DFT results

## MnFe3PtNi in Pmm2
PBEsol results
remark: doubtful
volume: 11.7 Å³/atom

## Rb2MnBr4 in I4/mmm
HSE06 results
remark: not the ground state
elastic constant C44: 5.16 GPa
largest spin moment on one atom: 4.678 μB
Poisson's ratio (Hill average): 0.304
longitudinal speed of sound in a polycrystal: 2.744 km/s
transverse speed of sound in a polycrystal: 1.456 km/s
elastic Debye temperature: 147.4 K

## In2AlGa2P4As in Cm, +2.4% uniaxial strain along [100]
HSE06 results
calculated band gap: 1.78 eV

## TiCo4Pt in F-43m
PBEsol results
bulk modulus: 229 GPa

## CsMg3ZnPAs2 in Pmm2
r2SCAN results
onset of strong absorption (10 per μm): 2.658 eV
reflectance at 589 nm: 27.03 %
refractive index at 589 nm: 3.160
extinction coefficient at 589 nm: 0.127
refractive index at 193 nm: 1.177
extinction coefficient at 193 nm: 2.112

## MgSiO3 in Pbca
SOGGA results
calculated band gap: 4.67 eV
experiment: band gap = 8.8 eV (enstatite, 300 K, normal-incidence specular reflectance)

## ordered Sr0.5Ca0.5SO4 in R-3, uniaxially strained by -0.8% along [0001]
MVS results
calculated smallest direct gap: 7.443 eV

## LaGe in P63/mmc, started as NiAs type
r2SCAN results
formation energy: -0.59 eV/atom

## SrPbTeO6 in P312, keeping the SrSnTeO6 lattice
rSCAN results
calculated smallest direct gap: 2.850 eV

## β-BeO, under biaxial strain of +3% in the (100) plane
mBEEF results
onset of strong absorption (10 per μm): 8.722 eV
reflectance at 589 nm: 6.069 %
refractive index at 589 nm: 1.654
extinction coefficient at 589 nm: 0.000
refractive index at 193 nm: 1.781
extinction coefficient at 193 nm: 0.000
experiment: unstrained BeO (hexagonal, P63mc): refractive index = 1.719 (293 K)

## UIr3 in Pm-3m
rSCAN results
density of states within about 0.2 eV of the Fermi level: 1.001 states/eV per atom
mean Fermi velocity: 2.579 10⁵ m/s

## Nb2GaAl3 in R-3m
r2SCAN results
bulk modulus: 151 GPa